Computed values

According to rev-vdW-DF2, SiBr2 adsorbed on Mo(110) (remark: some starts fell apart, so it may be short-lived) has a shortest bond from adsorbate Br to surface Mo of 2.90 Å, a shortest bond from adsorbate Si to surface Mo of 2.45 Å and a Br-Si bond length within the adsorbate of 2.41 Å.